DFT results

Ru (ruthenium metal) [P63/mmc], Mo-N pair (Mo on Ru's site and interstitial N), 96-site supercell, 4.28 Å apart, sharing 1 host neighbour, N beside 6 Ru by r²SCAN => change in the relaxation volume on pairing -0.1 Å³, largest displacement of a host atom 0.13 Å, Bader charge of Mo 0.83 e, shortest Mo-Ru distance 2.61 Å, displacement of Mo off the lattice site 0.01 Å, Bader charge of N -1.09 e